Calculated properties

uncovered GaN(101̄0), gain peak (mostly the antisymmetric C-H stretch of CH3 bonded to N; the 3rd highest in wavenumber of 3 such) in the infrared difference spectrum (after less before, reacting groups only, field normal to the surface, 20 cm-1 line width) of the step Hf(NMe2)4 → Hf(NMe2)3* + NMe2*, lateral cell size 1.0 nm² by r²SCAN+rVV10 (remark: not checked against measurements; the product may have lower forms) => height-matched single-line IR intensity gained per simulation cell 46 km/mol
reaction of adsorbed Al(CH₃)₃ with adsorbed ZrBr₄ to adsorbed Al(CH₃)₃Br and adsorbed ZrBr₃ on Al-terminated D0₂₃-ZrAl₃(110) by RPBE//rev-vdW-DF2 (remark: this method puts whole depositions too far uphill) => reaction energy E_rxn, non-interacting separate adsorbates 0.61 eV
ordered Hf₀.₅Zr₀.₅O₂ (space group No. 7), Rh atom occupying a Hf lattice site, polar orthorhombic phase, Hf and Zr in alternate (001) planes, charge +1, spin 1, about C1 symmetry, nucleus: O with 1 Rh at 1.80 Å, 1 Hf at 2.48 Å and 1 Zr at 2.51 Å, 1.8 Å from the atom with the most spin by HSE06 hybrid DFT => ¹⁷O hyperfine coupling (A_xx + A_yy + A_zz)/3 -24.7 MHz, ¹⁷O anisotropic HFCC A_aniso (A∥ = A_iso + 2A_aniso) 25.1 MHz, ¹⁷O quadrupolar coupling constant C_Q 2.80 MHz, η 0.57, net unpaired spin inside the atomic Voronoi polyhedron 0.614 electrons, s contribution to the site's PAW-sphere spin magnetisation 0.010 electrons
non-crystalline In-Ga oxide of metal composition In:Ga = 2:1, O atom (bonded to 2 In and 1 Ga; 3.64 Å from the defect) at interstitial H (charge +1; as a hydroxyl; nearest metals In at 2.5 Å, Ga at 2.6 Å, In at 2.6 Å, Ga at 2.8 Å and In at 2.8 Å) by LAK on r²SCAN geometries (remark: such values missed their lab check; a learned potential made the glass) => NQCC C_Q for ¹⁷O 4.93 MHz
rutile (titanium(IV) oxide), Tc atom occupying a Ti lattice site, overall spin moment 2 μB when the defect charge is -1, 3 μB when it is -2 by HSE06 hybrid DFT (remark: depends on the cell's size; from an extrapolated curve; such values missed their lab check) => reorganisation energy λ for q = -2, starting at the q = -1 equilibrium geometry 0.75 eV, mean number of phonons emitted (Huang–Rhys factor) on relaxing in charge state -2 from the charge -1 geometry 20
monoclinic ZrO2(010) between TiN(001) electrodes with 5.5 more O per nm², Ti atom (bonded to 1 O at 1.98 Å and 5 N at 2.03 to 2.18 Å; 2.9 Å from the defect's centre; in the electrode's outer plane) at N on O's site (0.7 Å outside the electrode's outer plane) in a stack by LAK ΔSCF on r²SCAN geometries (remark: atoms' shifts narrowly missed their lab check; one small model of the interface; includes a wider rearrangement of the stack; atoms move off their sites) => Ti 2p3/2 CEBE (zero at E_F, scale calibrated to one measured line) 455.79 eV, Ti 2p XPS chemical shift from the mean line of the electrode interior in the defect-free stack 0.87 eV
elemental silicon, complex of a Mn interstitial defect and Au on a lattice site, overall spin moment 3 μB when the defect charge is +1, 4 μB when it is 0 by DD-r²SCAN (remark: may be a broken-symmetry spin state; such values missed their lab check) => reorganisation energy λ for q = +1, starting at the q = 0 equilibrium geometry 0.10 eV, mean number of phonons emitted (Huang–Rhys factor) on relaxing in charge state +1 from the charge 0 geometry 5.3, effective phonon energy ħΩ in charge state +1, along the +1/0 configuration coordinate 19 meV, reorganisation energy λ for q = 0, starting at the q = +1 equilibrium geometry 0.09 eV, mean number of phonons emitted (Huang–Rhys factor) on relaxing in charge state 0 from the charge +1 geometry 5.0, effective phonon energy ħΩ in charge state 0, along the +1/0 configuration coordinate 18 meV
formation of RhHBrCl(PF₃) from RhCl(PF₃) and HBr by gas-phase oxidative addition by ωB97M-V//ωB97X-D3(BJ) (remark: this method missed its lab check on transition metals' reaction enthalpies) => H(products) − H(reactants) at 298 K -128.5 kJ mol⁻¹, molar Gibbs energy change on reaction at 100 °C and a pressure of 1 bar -72.6 kJ mol⁻¹, molar Gibbs energy change on reaction at 200 °C and a pressure of 1 bar -57.3 kJ mol⁻¹, molar Gibbs energy change on reaction at 300 °C and a pressure of 1 bar -42.1 kJ mol⁻¹, molar Gibbs energy change on reaction at 400 °C and a pressure of 1 bar -26.9 kJ mol⁻¹
clean (101̄0) facet of wurtzite ZnO, band of the antisymmetric Zn-O stretch of O bonded to Mo and three Zn (the lower in wavenumber of 2 such; one mode per cell) at the reacting site after the step MoO2Cl2 → MoO2Cl* + Cl*, lateral cell size 1.3 nm² by rev-vdW-DF2 (remark: not checked against measurements; the product may have lower forms; less sure, as it couples to atoms that were held) => absolute IR intensity A per cell (E-field perpendicular to the surface) 0.0 km/mol
gaseous SH(NEt2), name: (diethylamido)hydridosulfur by G0W0@ωB97X-D3(BJ)//ωB97X-D3(BJ) => ionization energy of occupied level 1, counted from the highest, degenerate levels grouped 9.2 eV, ionization energy of occupied level 2, counted from the highest, degenerate levels grouped 9.3 eV, ionization energy of occupied level 3, counted from the highest, degenerate levels grouped 11.8 eV, ionization energy of occupied level 4, counted from the highest, degenerate levels grouped 12.4 eV, ionization energy of occupied level 5, counted from the highest, degenerate levels grouped 12.6 eV, ionization energy of occupied level 6, counted from the highest, degenerate levels grouped 13.3 eV
Sc at the coincidence interface of Cu(111) with Ru(0001), one solute atom per 0.72 nm², matched at 13:12 surface cells, rotated by 16.1°, Ru strained by -2.7% and -2.7% by r2SCAN meta-GGA (remark: not checked against measurements; an idealized interface, with no sites tried inside the Ru; the conductor would break within itself first) => E_seg^FS, solute from a bulk substitutional site in Cu to the Cu fracture surface (negative = binding) -0.51 eV
decomposition of adsorbed HCOOH to adsorbed HCO and adsorbed OH on Mo(110) with 5.3 preadsorbed I atoms per nm², simulation cell of 1.12 nm² in the surface plane by rev-vdW-DF2 (remark: the layer rearranges into a higher form than its reference, and a lower one may exist) => C-O bond length in the transition state (breaking bond) 1.87 angstrom, magnitude of the TS imaginary frequency with the slab atoms held fixed 369 cm⁻¹, transition-state net Bader charge of the adsorbate -1.22 e, ZPVE correction to the forward barrier height -0.06 eV
AlH₂(CH₃) adsorbed on Al/Cu-terminated θ-CuAl₂ (101) slab by optB88-vdW//rev-vdW-DF2 (remark: the same calculation in rev-vdW-DF2 missed its lab check on binding energies) => G_ads (harmonic), 10 Pa, 200 °C -0.28 eV, G_ads (harmonic), 10 Pa, 300 °C -0.02 eV, G_ads (harmonic), 10 Pa, 400 °C 0.24 eV
interstitial O near the interface of amorphous SiO2 on amorphous InGaZnO4, 3.7 Å into the amorphous InGaZnO4 from interface 1, bonded to 1 O at charge +2, bonded to 2 Ga + 1 In at charge -2 by HSE06 hybrid DFT (remark: one site in one model; a metastable level; the glass itself may hold the carrier; includes a wider rearrangement of the stack; not converged with the cell's size; its depth differs with its charge; this method missed its lab check) => thermodynamic transition level ε(-1/-2) relative to the valence band maximum of amorphous SiO₂ 2.06 eV, E_C − E_t (-1/-2, a-SiO₂) 5.41 eV
α-cristobalite SiO₂(101) with 4.9 Q3 silanols (single Si-OH) per nm², reaction O-WCl4* + AlEt3 → O-WEtCl3* + AlEt2Cl (ligand swap with a co-reactant; following O-H* + WCl5 → O-WCl4* + HCl; the grafted W is bonded to one O and one OH of the surface), 1.63 nm² slab cell by HSE06-D3(BJ)//r²SCAN+rVV10 with a ωB97M-V cluster correction (remark: not checked against measurements) => reactant adsorption energy (negative if bound) -1.36 eV, net reaction energy including product desorption, from separated reactants to separated products -0.91 eV, reaction energy from separated reactants to adsorbed products, before desorption -2.24 eV, E_des of the gaseous product 1.33 eV
cubic zinc-blende GaN with 25% of the cations substituted by Sr and 25% by Ge, stress-free, Ga₂₄Sr₁₂Ge₁₂N₄₈ SQS supercell, one configuration by r²SCAN+rVV10 (remark: not checked against measurements) => energy difference from the wurtzite phase, E − E_wurtzite 95.8 meV per formula unit